crystal & system & method & remark & core-level Br 3d5/2 binding-energy shift (relative to Br bonded to Br in gaseous Br2, after adding the adsorbate-free surface's work function) [eV] & initial-state part of the Br 3d5/2 shift (relative to Br bonded to Br in gaseous Br2, after adding the adsorbate-free surface's work function) [eV] & final-state (screening) part of the Br 3d5/2 shift (relative to Br bonded to Br in gaseous Br2, after adding the adsorbate-free surface's work function) [eV] \\
\hline
bare, unpassivated (110) RuAl & Br atom (bonded to 2 Ru of the surface; one of 2 alike) of reacted Br2 (split into 2 × Br (on Ru)), coverage 1.00 per nm² & r²SCAN ΔSCF on r²SCAN+rVV10 geometries & not checked against measurements; other products may be lower & -3.73 & -0.37 & -3.36 \\